| compound | symmetry | system | functional | mean screening shift of Sc 2p3/2 [eV] |
|---|---|---|---|---|
| KScTe2 | R-3m | element: Sc | DFT-r2SCAN | 0.79 |